First-principles data

rhombohedral BiFe2LaO6 in R32, #155 (ferromagnetic) was studied in DFT-PBEsol, where its net magnetization equals 0.6 μ_B/atom. Within DFT-PBE, hexagonal AsCoLa in P63/mmc, #194 is found to have a net magnetization of 0.0 μ_B/atom. Within DFT-PBEsol, orthorhombic HfNb2O8Ti in Cmm2, #35 is found to have a net magnetization of 0.1 μ_B/atom. cubic CoIrMo6 in Pm-3, #200 was studied in PW91, where its net magnetization equals 0.2 μ_B/atom. Within DFT-PBEsol, cubic MgO6ReSr2 in Fm-3m, #225 is found to have a net magnetization of 0.1 μ_B/atom. Within vdW-DF2, trigonal MoS3SeV in P3m1, #156 (+0.75% strain applied along the [1-100] axis) is found to have a net magnetization of 0.1 μ_B/atom. Within PW91, CaMnSi in P4/nmm is found to have a net magnetization of 0.6 μ_B/atom. orthorhombic BaCsNiO3 in Cmce, #64 was studied in DFT-r2SCAN, where its net magnetization equals 0.0 μ_B/atom. rhombohedral C2CrTa in R-3m, #166 (collinear AFM, moments changing sign from one (10-11) plane to the next) was studied in DFT-PBEsol, where its net magnetization equals 0.0 μ_B/atom. Within DFT-PBEsol, orthorhombic ordered MnP0.5As0.5 in Pmn21, #31 ((001) plane strained biaxially by -3%) is found to have a net magnetization of 0.7 μ_B/atom. Mn2CoNi in P4/mmm was studied in DFT-r2SCAN, where its net magnetization equals 2.3 μ_B/atom. monoclinic Na3O9S2V in P21/m, #11 was studied in DFT-r2SCAN, where its net magnetization equals 0.1 μ_B/atom. tetragonal N6Nb4TaV in P4/mmm, #123 (at 5 GPa) was studied in WC, where its net magnetization equals 0.1 μ_B/atom. Within DFT-PBE, rock-salt MnS (at 6 GPa) (remark: not the ground state; doubtful) is found to have a net magnetization of 2.1 μ_B/atom. Within DFT-PBE, trigonal CdMn3S4 in P-3m1, #164 (at 1.5 GPa) is found to have a net magnetization of 0.6 μ_B/atom. Within DFT-r2SCAN, VMn2Sn in Fm-3m (remark: doubtful) is found to have a net magnetization of 1.2 μ_B/atom. tetragonal CeGa2Ni2 in I4/mmm, #139 was studied in PW91 (remark: doubtful), where its net magnetization equals 0.1 μ_B/atom. Within DFT-r2SCAN, rhombohedral Co3Sn2 in R-3m, #166 is found to have a net magnetization of 0.8 μ_B/atom. Within DFT-PBEsol, tetragonal Ba2CuO6Te in I4/mmm, #139 is found to have a net magnetization of 0.1 μ_B/atom. Within DFT-PBE, rhombohedral AgCrS2 in R3m, #160 (+0.75% strain applied along the [1-100] axis) is found to have a net magnetization of 0.8 μ_B/atom. Within DFT-PBE, trigonal Hf2S6V in P-3m1, #164 is found to have a net magnetization of 0.1 μ_B/atom. orthorhombic KOTeTi in Pmm2, #25 (constrained to the KTiOSe lattice) was studied in DFT-PBE, where its net magnetization equals 0.3 μ_B/atom. Within DFT-PBEsol, CdMnSeTe in R3m (-1% uniaxial strain along [0001]) (remark: not the ground state) is found to have a net magnetization of 1.2 μ_B/atom. Within PBE+D3(BJ)+U, orthorhombic EuSr in Cmmm, #65 (sheared by +3% between the [010] and [001] axes) is found to have a net magnetization of 0.0 μ_B/atom.